First-principles data

OFR2 predicts that CuSn2 in Fm-3m, #225 (remark: doubtful: it includes the strain energy of another functional's geometry) has a formation energy of 0.06 eV per atom.